## Zr2W2C3 (R-3m)
DFT (PBEsol) results
elastic modulus C33: 484.2 GPa
elastic modulus C44: 123.4 GPa
VRH Poisson's ratio: 0.279
polycrystalline longitudinal elastic wave velocity vl: 6.488 km s⁻¹
isotropic aggregate VS: 3.593 km s⁻¹
elastic Debye temperature θD: 514.6 K

## monoclinic Ga₂In₃As₄Sb (Cm, No. 8), (010)-oriented surface, thickness t = 8.5 Å
PBEsol+D3 results
IP: 4.9 eV

## monoclinic Ga₃AlIn₂P₄As₂ (C2, No. 5)
GFN1-xTB (tight binding) results
K0: 68 GPa

## tetragonal BiYLa (P4/nmm, No. 129)
PET-MAD-S 1.6 (machine-learned potential) results
average volume per atom: 32 Å^3/atom

## orthorhombic AgScSe₂ (P2₁2₁2₁, No. 19), (100)-oriented surface, thickness t = 4.0 Å
r2SCAN meta-GGA results
calculated E_gap: 2.1 eV

## monoclinic BiAuO₂ (P2₁/m, No. 11), (110)-oriented surface, thickness t = 9.2 Å
DFT (PBEsol) results
CBM depth below vacuum: 4.4 eV

## tetragonal ordered Ba₂.₅Ca₀.₅Mg₂ (P4/mmm, No. 123)
r2SCAN meta-GGA results
density of states within about 0.2 eV of the Fermi energy: 1.036 states/eV per atom

## Ta₂Se, point defect V_Ta[0] (14-fold site) in a sheet, supercell of 54 atoms
DFT-LDA results
density of states within about 0.4 eV of the Fermi energy: 0.598 states/eV per atom

## In3GaAl2As6 (Cm)
HISS results
calculated largest eigenvalue gap in the neighborhood of the Fermi level: 1.490 eV
calculated HOMO-LUMO energy gap ΔEHL: 1.490 eV

## tetragonal Pt₂RhSc (P4/mmm, No. 123), point defect V_Sc[0], 32-atom supercell, referenced to the pure elements
r2SCAN meta-GGA results
formation enthalpy: 5.2 eV

## MnCa₂I₆, sheet
DFT (PBEsol) results
maximum site-projected spin moment: 4.507 μB

## cubic GaCoMn₂ (F4̄3m, No. 216)
r2SCAN meta-GGA results
remark: doubtful: the average over energy may be far from the value at the Fermi level itself, and can even change the other way
density of states within about 0.4 eV of the Fermi energy: 0.420 states/eV per atom
near-EF spin polarization: 5.04 %

## MgCdZnSe3 (P63mc), (10-10) surface, 10.8 Å film
HSE06 hybrid DFT results
surface energy σ: 0.3 J/m^2

## orthorhombic GaZnScO₄ (Imma, No. 74), point defect Cd_Ga, 1/4 substitution
DFT (PBEsol) results
calculated largest eigenvalue gap in the neighborhood of the Fermi level: 2.206 eV
calculated HOMO-LUMO energy gap ΔEHL: 0.000 eV

## rhombohedral NiBiF₆ (R3̄, No. 148), point defect Mn_Ni, 1/4 substitution
r2SCAN+rVV10 results
substitutional energy: -4.3 eV

## Sb4Te3 (R-3m), Be substituting for Sb (6-fold site), 1 in 16
r2SCAN meta-GGA results
remark: doubtful
lattice constant c: 43.56 Å